rev-vdW-DF2 run on an adlayer of atomic Cu on Al/Cu-terminated η2-CuAl(001) (axes b < c < a), 1.23 nm² cell (remark: not checked against measurements; lies above a mixture of thinner and denser layers in rev-vdW-DF2) finished: E_f per adsorbate at 2.4 nm⁻² (average, referenced to bulk Cu) = 0.13 eV, E_f per adsorbate at 4.1 nm⁻² (average, referenced to bulk Cu) = 0.09 eV, E_f per adsorbate at 10.6 nm⁻² (average, referenced to bulk Cu) = 0.08 eV, E_f per adsorbate at 12.2 nm⁻² (average, referenced to bulk Cu) = 0.09 eV, E_f per adsorbate at 14.6 nm⁻² (average, referenced to bulk Cu) = 0.10 eV, E_f per adsorbate at 16.2 nm⁻² (average, referenced to bulk Cu) = 0.11 eV
rev-vdW-DF2 run on surface-bound SiCl on the mixed Si/Ti-terminated (0001) plane of Ti5Si3, 1.44 nm² surface supercell (remark: not checked against measurements; at best metastable in rev-vdW-DF2; lies above a mixture of thinner and denser layers in rev-vdW-DF2) finished: mean energy of formation per adspecies at a surface density of 4.2 nm⁻², relative to SiH4(g), HCl(g) and H2(g) = -1.60 eV
RPBE//rev-vdW-DF2 run on F adatom overlayer on Rh(100), 1.16 nm² surface supercell (remark: a forced packing, past saturation) finished: E_f per adsorbate at 18.9 nm⁻² (average, referenced to F2(g)) = -1.45 eV
rev-vdW-DF2 run on an adlayer of Me-amd on Al-terminated Ni2Al3(10-11), 1.93 nm² cell, Me-amd: N,N'-dimethylacetamidinate (remark: not checked against measurements) finished: mean energy of formation per adspecies at a surface density of 3.6 nm⁻², relative to CH4(g), NH3(g) and H2(g) = 2.41 eV
r²SCAN+rVV10//rev-vdW-DF2 run on adlayer of atomic Cl on Al/Cu-terminated θ-CuAl2(101), 1.41 nm² surface supercell (remark: not checked against measurements; the surface itself rearranges) finished: E_f per adsorbate at 7.1 nm⁻² (average, referenced to Cl2(g)) = -2.46 eV, E_f per adsorbate at 8.5 nm⁻² (average, referenced to Cl2(g)) = -2.37 eV, E_f per adsorbate at 9.9 nm⁻² (average, referenced to Cl2(g)) = -2.31 eV
rev-vdW-DF2 run on CH3C overlayer on Ir(100), 1.19 nm² surface supercell (remark: the surface itself rearranges; a forced packing, past saturation) finished: average formation energy per adsorbed species at 13.4 per square nanometre, relative to CH4 and H2 in the gas phase = 2.55 eV